Simulation summary

According to r²SCAN, H6RhSc in #166 has a stiffness matrix element C33 of 157.1 GPa, a stiffness matrix element C44 of 23.45 GPa, a Poisson's ratio ν_H in the Hill approximation of 0.309, a speed of sound (longitudinal, polycrystalline) of 5.753 km/s, a transverse wave speed c_T in a polycrystalline solid of 3.024 km/s and a θ_D from the mean sound velocity of 518.7 K.
According to GGA-PBEsol, Ba2O5Sc2 in #123 (20 GPa) has a stiffness matrix element C33 of 221.5 GPa, a stiffness matrix element C44 of 64.88 GPa, a Poisson's ratio ν_H in the Hill approximation of 0.346, a speed of sound (longitudinal, polycrystalline) of 6.806 km/s, a transverse wave speed c_T in a polycrystalline solid of 3.299 km/s and a θ_D from the mean sound velocity of 464.1 K.
According to GGA-PBEsol, BrCl6Cs2Cu in #139 has a stiffness matrix element C33 of 34.46 GPa, a stiffness matrix element C44 of 4.72 GPa, a Poisson's ratio ν_H in the Hill approximation of 0.304, a speed of sound (longitudinal, polycrystalline) of 2.686 km/s, a transverse wave speed c_T in a polycrystalline solid of 1.426 km/s and a θ_D from the mean sound velocity of 154.3 K.
According to GGA-PBEsol, AuTi5 in #123 has a stiffness matrix element C33 of 162.5 GPa, a stiffness matrix element C44 of 77.19 GPa, a Poisson's ratio ν_H in the Hill approximation of 0.330, a speed of sound (longitudinal, polycrystalline) of 5.147 km/s, a transverse wave speed c_T in a polycrystalline solid of 2.592 km/s and a θ_D from the mean sound velocity of 339.4 K.
At the GGA-PBEsol level, Ag3Ir4W in #139 shows a stiffness matrix element C33 of 305.8 GPa, a stiffness matrix element C44 of 107.4 GPa, a Poisson's ratio ν_H in the Hill approximation of 0.328, a speed of sound (longitudinal, polycrystalline) of 4.583 km/s, a transverse wave speed c_T in a polycrystalline solid of 2.320 km/s and a θ_D from the mean sound velocity of 313.2 K.
According to HSE, Ce2NNiZn in #123 has a stiffness matrix element C33 of 160.7 GPa, a stiffness matrix element C44 of 44.07 GPa, a Poisson's ratio ν_H in the Hill approximation of 0.308, a speed of sound (longitudinal, polycrystalline) of 4.726 km/s, a transverse wave speed c_T in a polycrystalline solid of 2.489 km/s and a θ_D from the mean sound velocity of 316.8 K.
At the GGA-PBEsol level, Co4Ti5W in #123 shows a stiffness matrix element C33 of 311.2 GPa, a stiffness matrix element C44 of 59.31 GPa, a Poisson's ratio ν_H in the Hill approximation of 0.370, a speed of sound (longitudinal, polycrystalline) of 5.708 km/s, a transverse wave speed c_T in a polycrystalline solid of 2.591 km/s and a θ_D from the mean sound velocity of 367.6 K.
According to HSE, Nb2Ta2W3 in #166 has a stiffness matrix element C33 of 286.0 GPa, a stiffness matrix element C44 of 75.39 GPa, a Poisson's ratio ν_H in the Hill approximation of 0.398, a speed of sound (longitudinal, polycrystalline) of 4.533 km/s, a transverse wave speed c_T in a polycrystalline solid of 1.868 km/s and a θ_D from the mean sound velocity of 245.6 K.
At the HSE level, Ge2HfTaZr2 in #99 shows a stiffness matrix element C33 of 313.1 GPa, a stiffness matrix element C44 of 68.35 GPa, a Poisson's ratio ν_H in the Hill approximation of 0.339, a speed of sound (longitudinal, polycrystalline) of 4.539 km/s, a transverse wave speed c_T in a polycrystalline solid of 2.239 km/s and a θ_D from the mean sound velocity of 281.3 K.
According to GGA-PBEsol, Al2GeS in #122 (4 GPa) has a stiffness matrix element C33 of 116.0 GPa, a stiffness matrix element C44 of 42.81 GPa, a Poisson's ratio ν_H in the Hill approximation of 0.330, a speed of sound (longitudinal, polycrystalline) of 6.284 km/s, a transverse wave speed c_T in a polycrystalline solid of 3.164 km/s and a θ_D from the mean sound velocity of 384.2 K.
According to GGA-PBEsol, CuTa4 in #87 has a stiffness matrix element C33 of 251.0 GPa, a stiffness matrix element C44 of 69.48 GPa, a Poisson's ratio ν_H in the Hill approximation of 0.391, a speed of sound (longitudinal, polycrystalline) of 4.064 km/s, a transverse wave speed c_T in a polycrystalline solid of 1.717 km/s and a θ_D from the mean sound velocity of 226.3 K.
At the HISS level, CaMgZnSi2 in I-4m2 shows a stiffness matrix element C33 of 153.4 GPa, a stiffness matrix element C44 of 42.65 GPa, a Poisson's ratio ν_H in the Hill approximation of 0.237, a speed of sound (longitudinal, polycrystalline) of 6.227 km/s, a transverse wave speed c_T in a polycrystalline solid of 3.657 km/s and a θ_D from the mean sound velocity of 447.5 K.
At the GGA-PBEsol level, CGe2Y4 in #139 shows a stiffness matrix element C33 of 174.0 GPa, a stiffness matrix element C44 of 39.49 GPa, a Poisson's ratio ν_H in the Hill approximation of 0.228, a speed of sound (longitudinal, polycrystalline) of 5.369 km/s, a transverse wave speed c_T in a polycrystalline solid of 3.186 km/s and a θ_D from the mean sound velocity of 368.8 K.
At the GGA-PBEsol level, Ir2MoTiY in #119 shows a stiffness matrix element C33 of 262.1 GPa, a stiffness matrix element C44 of 54.09 GPa, a Poisson's ratio ν_H in the Hill approximation of 0.360, a speed of sound (longitudinal, polycrystalline) of 4.850 km/s, a transverse wave speed c_T in a polycrystalline solid of 2.271 km/s and a θ_D from the mean sound velocity of 286.1 K.
According to HSE, Ca4AsSe2Cl in I4/mmm has a stiffness matrix element C33 of 73.58 GPa, a stiffness matrix element C44 of 25.42 GPa, a Poisson's ratio ν_H in the Hill approximation of 0.219, a speed of sound (longitudinal, polycrystalline) of 5.008 km/s, a transverse wave speed c_T in a polycrystalline solid of 3.003 km/s and a θ_D from the mean sound velocity of 332.9 K.
According to DFT-LDA, KTlCl2 in R-3m has a stiffness matrix element C33 of 35.04 GPa, a stiffness matrix element C44 of 21.14 GPa, a Poisson's ratio ν_H in the Hill approximation of 0.333, a speed of sound (longitudinal, polycrystalline) of 3.057 km/s, a transverse wave speed c_T in a polycrystalline solid of 1.532 km/s and a θ_D from the mean sound velocity of 166.1 K.
According to GGA-PBEsol, BaAs in P-6m2 has a stiffness matrix element C33 of 52.58 GPa, a stiffness matrix element C44 of 16.93 GPa, a Poisson's ratio ν_H in the Hill approximation of 0.298, a speed of sound (longitudinal, polycrystalline) of 3.372 km/s, a transverse wave speed c_T in a polycrystalline solid of 1.807 km/s and a θ_D from the mean sound velocity of 184.0 K.
At the GGA-PBEsol level, B2CuLa2N2Rh in #115 shows a stiffness matrix element C33 of 262.0 GPa, a stiffness matrix element C44 of 68.87 GPa, a Poisson's ratio ν_H in the Hill approximation of 0.312, a speed of sound (longitudinal, polycrystalline) of 5.818 km/s, a transverse wave speed c_T in a polycrystalline solid of 3.040 km/s and a θ_D from the mean sound velocity of 426.4 K.
According to WC, Na2InAlSe4 in I-4 has a stiffness matrix element C33 of 20.08 GPa, a stiffness matrix element C44 of 14.12 GPa, a Poisson's ratio ν_H in the Hill approximation of 0.347, a speed of sound (longitudinal, polycrystalline) of 3.100 km/s, a transverse wave speed c_T in a polycrystalline solid of 1.501 km/s and a θ_D from the mean sound velocity of 165.4 K.
According to r²SCAN, CaAu3Ni2 in P6/mmm has a stiffness matrix element C33 of 225.0 GPa, a stiffness matrix element C44 of 55.98 GPa, a highest spin moment of any atom of 0.289 μB, a Poisson's ratio ν_H in the Hill approximation of 0.321, a speed of sound (longitudinal, polycrystalline) of 4.064 km/s and a transverse wave speed c_T in a polycrystalline solid of 2.086 km/s.
At the GGA-PBEsol level, Au2CuSnTe4 in #121 shows a stiffness matrix element C33 of 72.71 GPa, a stiffness matrix element C44 of 21.98 GPa, a Poisson's ratio ν_H in the Hill approximation of 0.385, a speed of sound (longitudinal, polycrystalline) of 3.189 km/s, a transverse wave speed c_T in a polycrystalline solid of 1.382 km/s and a θ_D from the mean sound velocity of 150.2 K.
According to GGA-PBEsol, V2InN in P63/mmc has a stiffness matrix element C33 of 287.1 GPa, a stiffness matrix element C44 of 102.9 GPa, a Poisson's ratio ν_H in the Hill approximation of 0.275, a speed of sound (longitudinal, polycrystalline) of 6.271 km/s, a transverse wave speed c_T in a polycrystalline solid of 3.493 km/s and a θ_D from the mean sound velocity of 495.3 K.
At the AM05 level, Br4Rb2S in #139 shows a stiffness matrix element C33 of 15.68 GPa, a stiffness matrix element C44 of 4.20 GPa, a Poisson's ratio ν_H in the Hill approximation of 0.254, a speed of sound (longitudinal, polycrystalline) of 2.098 km/s, a transverse wave speed c_T in a polycrystalline solid of 1.204 km/s and a θ_D from the mean sound velocity of 117.2 K.
At the GGA-PBEsol level, ScSb2 in P4/nmm shows a stiffness matrix element C33 of 130.6 GPa, a stiffness matrix element C44 of 13.61 GPa, a highest Γ-point phonon frequency of the simulation cell of 219.1 cm⁻¹, a Poisson's ratio ν_H in the Hill approximation of 0.330, a speed of sound (longitudinal, polycrystalline) of 4.069 km/s and a transverse wave speed c_T in a polycrystalline solid of 2.051 km/s.